Calculations on the TiNb3C2N2(100) surface in I4/mmm (10.9-Å-thick slab) with DFT (LDA) (remark: doubtful: it includes the strain energy of another functional's geometry) yield a surface energy of 1.71 J/m2.
With DFT (LDA), we obtain for the In3Ga2As2Sb3(11-20) surface in R3m (8.8-Å-thick slab) (remark: doubtful: it includes the strain energy of another functional's geometry) a surface energy of 0.56 J/m2.
Calculations on a (100) slab of Ti7Nb3 (thickness ≈ 13 Å, indices referred to the ordered cell, Zr substituted for the outermost Ti) with DFT-PBEsol yield a mean distance to the nearest neighbour of 2.681 Å, a height between the outermost atoms of 11.89 Å and a distance from a replaced site to the nearest atom of the rest of the film of 2.788 Å.
With HSE12, we obtain for the monoclinic zinc diarsenide(001) surface (11.7-Å-thick slab) an ionization potential of 5.47 eV.